With r²SCAN, we obtain for a K-on-In substitution in ZnInGaO4 (No. 160) (ordered model, q = -2) a K-O bond length (3 nearest O atoms) of 2.51 Å, a stretching force constant between potassium and each of its 3 nearest oxygen atoms of 2.7 eV/Å², a potassium–oxygen separation for the 4th to 6th closest neighbouring oxygen atoms of 2.53 Å and a bond-stretching force constant k between K and its 4th through 6th closest O atoms of 2.4 eV/Å².